Calculated properties

α-cristobalite SiO2(101) with 4.9 single silanols per nm², band of the antisymmetric Si-C stretch of CH3 bonded to Si (mixed with the rock of CH3 bonded to Si; one mode per cell) at the reacting site after the step O-H* + SiMe3(NMe2) → O-SiMe3* + HNMe2, 1.6 nm² cell
functional: rev-vdW-DF2
remark: such values missed their lab check in r2SCAN+rVV10; the product may have lower forms; less sure, as it couples to atoms that were held
harmonic wavenumber: 676 cm-1